DFT results

Formula & Symmetry & Method & Result & observed \\
\hline
Zr2TiV3O2 & Imm2 & GGA-PBEsol & density 6.473 g/cm³; mean distance to the nearest neighbour 2.090 Å; lattice constant a 4.530 Å; lattice constant b 5.817 Å; lattice constant c 8.084 Å; mean distance from Ti to its 2 nearest neighbours 2.053 Å & - \\
PdAg₅ & P-62m, #189 & r2SCAN meta-GGA & density 10.60 g/cm³; mean distance to the nearest neighbour 2.852 Å; lattice constant a 4.973 Å; lattice constant c 4.721 Å; mean distance from the Pd site to its 12 nearest neighbours 2.872 Å & - \\
Lu4Pd3PtBi4 & P-43m & GGA-PBEsol & density 12.04 g/cm³; mean distance to the nearest neighbour 2.828 Å; lattice constant a 6.564 Å; mean distance from the Lu site to its 4 nearest neighbours 2.842 Å & - \\
Nb₂Ta₂Hf₄Si₃Ge & C2, #5 & r2SCAN meta-GGA & density 10.99 g/cm³; mean distance to the nearest neighbour 2.726 Å; lattice constant a 5.410 Å; lattice constant b 14.64 Å; lattice constant c 5.410 Å; β of the conventional cell 91.17 ° & - \\
Al₂N & R-3m, #166 & r²SCAN+D3(BJ) & density 3.507 g/cm³; mean distance to the nearest neighbour 2.037 Å; lattice constant a 2.872 Å; lattice constant c 27.02 Å; mean distance from the Al site to its 3 nearest neighbours 2.037 Å & - \\
AgCuY & C2/m, #12 & r2SCAN meta-GGA & density 7.339 g/cm³; mean distance to the nearest neighbour 2.652 Å; lattice constant a 9.898 Å; lattice constant b 4.035 Å; lattice constant c 7.071 Å; β of the conventional cell 123.5 ° & - \\
K2TlGaSe6 & Cm & r2SCAN meta-GGA & density 4.635 g/cm³; mean distance to the nearest neighbour 2.711 Å; lattice constant a 10.35 Å; lattice constant b 7.575 Å; lattice constant c 7.591 Å; β of the conventional cell 95.70 ° & - \\
SnCuRuTi & I-4m2, #119 & GGA-PBEsol & density 9.128 g/cm³; mean distance to the nearest neighbour 2.711 Å; lattice constant a 4.169 Å; lattice constant c 6.931 Å; mean distance from the Cu site to its 12 nearest neighbours 2.790 Å & - \\
ScY₂Si₆ & P6/mmm, #191 & r2SCAN meta-GGA & density 3.917 g/cm³; mean distance to the nearest neighbour 2.560 Å; lattice constant a 7.016 Å; lattice constant c 3.891 Å; mean distance from the Si site to its 3 nearest neighbours 2.339 Å & - \\
ZnAu₂GeTe₄ & I-4, #82 & r2SCAN meta-GGA & density 7.235 g/cm³; mean distance to the nearest neighbour 2.670 Å; lattice constant a 6.247 Å; lattice constant c 12.26 Å; mean distance from the Au site to its 4 nearest neighbours 2.727 Å & - \\
HgZnSe2 & Pmc21 & r2SCAN meta-GGA & density 6.793 g/cm³; mean distance to the nearest neighbour 2.508 Å; lattice constant a 4.148 Å; lattice constant b 7.267 Å; lattice constant c 6.875 Å; mean distance from the Zn site to its 4 nearest neighbours 2.465 Å & - \\
AlYO3 & P21/m & r2SCAN meta-GGA & density 3.956 g/cm³; mean distance to the nearest neighbour 1.938 Å; lattice constant a 5.038 Å; lattice constant b 3.195 Å; lattice constant c 8.681 Å; β of the conventional cell 100.1 ° & AlYO3 (Pnma): density = 5.37 g/cm³ (298 K, Ce-activated) \\
Ga3AsSe3Te3 & R3m & r²SCAN+D3(BJ) & density 6.134 g/cm³; mean distance to the nearest neighbour 2.672 Å; lattice constant a 3.836 Å; lattice constant c 57.59 Å; mean distance from the Ga site to its 6 nearest neighbours 2.711 Å & - \\
ScCa₂Se₃ & Immm, #71 & r2SCAN meta-GGA & density 4.210 g/cm³; mean distance to the nearest neighbour 2.834 Å; lattice constant a 4.043 Å; lattice constant b 5.763 Å; lattice constant c 12.26 Å; mean distance from the Sc site to its 6 nearest neighbours 2.817 Å & - \\
Hg₂Cd₄Se₄TeS & Cm, #8 & r2SCAN meta-GGA & density 6.234 g/cm³; mean distance to the nearest neighbour 2.641 Å; lattice constant a 16.13 Å; lattice constant b 4.376 Å; lattice constant c 10.39 Å; β of the conventional cell 105.6 ° & - \\
MnCo & Pm-3m & r2SCAN meta-GGA & density 8.245 g/cm³; mean distance to the nearest neighbour 2.460 Å; lattice constant a 2.841 Å; mean distance from the Co site to its 8 nearest neighbours 2.460 Å & - \\
VNb₂Ti₂N₅ & P3m1, #156 & r2SCAN meta-GGA & density 6.721 g/cm³; mean distance to the nearest neighbour 2.146 Å; lattice constant a 2.891 Å; lattice constant c 13.74 Å; mean distance from the Ti site to its 6 nearest neighbours 2.154 Å & - \\
GeSSe & P2₁/m, #11 & r²SCAN+rVV10 & density 4.735 g/cm³; mean distance to the nearest neighbour 2.444 Å; lattice constant a 6.055 Å; lattice constant b 3.511 Å; lattice constant c 6.060 Å; β of the conventional cell 90.68 ° & GeSSe (β): density = 3.6 g/cm³ (phase obtained by shock compression) \\
Ba3Pd3Zn3GaSi2 & Cm & r2SCAN meta-GGA & density 6.119 g/cm³; mean distance to the nearest neighbour 2.704 Å; lattice constant a 7.574 Å; lattice constant b 13.12 Å; lattice constant c 6.286 Å; β of the conventional cell 113.7 ° & - \\
CdMg₃Se₄ & P-4m2, #115 & HSE06 hybrid DFT & density 3.852 g/cm³; mean distance to the nearest neighbour 2.589 Å; lattice constant a 4.250 Å; lattice constant c 11.96 Å; mean distance from the Se site to its 4 nearest neighbours 2.599 Å & - \\
Ga₂PdCaSi & Imm2, #44 & r2SCAN meta-GGA & density 5.728 g/cm³; mean distance to the nearest neighbour 2.598 Å; lattice constant a 4.085 Å; lattice constant b 4.182 Å; mean distance from the Pd site to its 4 nearest neighbours 2.527 Å & - \\
PbGe & P3m1 & GGA-PBEsol & density 7.376 g/cm³; mean distance to the nearest neighbour 2.666 Å; lattice constant a 4.447 Å; lattice constant c 14.71 Å; mean distance from the Pb site to its 4 nearest neighbours 2.768 Å & - \\
Lu4Pd3PtP4 & Fmm2 & r2SCAN meta-GGA & density 10.26 g/cm³; mean distance to the nearest neighbour 2.570 Å; lattice constant a 7.514 Å; lattice constant b 8.158 Å; lattice constant c 14.13 Å; mean distance from Pt to its 3 nearest neighbours 2.360 Å & - \\
SnSi₂Ge₂ & Cm, #8 & r2SCAN meta-GGA & density 4.472 g/cm³; mean distance to the nearest neighbour 2.438 Å; lattice constant a 13.49 Å; lattice constant b 4.060 Å; lattice constant c 9.955 Å; β of the conventional cell 119.3 ° & - \\
GaMg₇ & Fm-3m, #225 & r2SCAN meta-GGA & density 2.310 g/cm³; mean distance to the nearest neighbour 3.124 Å; lattice constant a 8.836 Å; mean distance from the Ga site to its 12 nearest neighbours 3.124 Å & - \\
Zn₂Mg₂Se₃Te & Pm, #6 & r2SCAN meta-GGA & density 4.335 g/cm³; mean distance to the nearest neighbour 2.508 Å; lattice constant a 6.844 Å; lattice constant b 4.195 Å; lattice constant c 7.255 Å; β of the conventional cell 90.01 ° & - \\
Cd₃ZnS₄ & P6₃mc, #186 & r2SCAN meta-GGA & density 4.627 g/cm³; mean distance to the nearest neighbour 2.414 Å; lattice constant a 8.136 Å; lattice constant c 6.647 Å; mean distance from Cd to its 4 nearest neighbours 2.542 Å; mean distance from Zn to its 4 nearest neighbours 2.349 Å & - \\
SnSc & Cmcm, #63 & r2SCAN meta-GGA & density 5.724 g/cm³; mean distance to the nearest neighbour 2.935 Å; lattice constant a 4.246 Å; lattice constant b 10.82 Å; lattice constant c 4.132 Å; mean distance from the Sn site to its 9 nearest neighbours 3.039 Å & - \\
VZrC & P2₁/m, #11 & r2SCAN meta-GGA & density 5.970 g/cm³; mean distance to the nearest neighbour 2.106 Å; lattice constant a 5.150 Å; lattice constant b 3.097 Å; lattice constant c 5.419 Å; β of the conventional cell 97.05 ° & - \\
Hg₃Mg₂S₄Te & R3m, #160 & r2SCAN meta-GGA & density 5.632 g/cm³; mean distance to the nearest neighbour 2.551 Å; lattice constant a 4.228 Å; lattice constant c 51.77 Å; mean distance from the Hg site to its 4 nearest neighbours 2.577 Å & - \\
PtInSi & F-43m & r2SCAN meta-GGA & density 9.764 g/cm³; mean distance to the nearest neighbour 2.653 Å; lattice constant a 6.126 Å; mean distance from the In site to its 4 nearest neighbours 2.653 Å & - \\
Zn₅Se₂Te₃ & I-4m2, #119 & r2SCAN meta-GGA & density 5.506 g/cm³; mean distance to the nearest neighbour 2.548 Å; lattice constant a 4.208 Å; lattice constant c 29.56 Å; mean distance from the Zn site to its 4 nearest neighbours 2.573 Å & - \\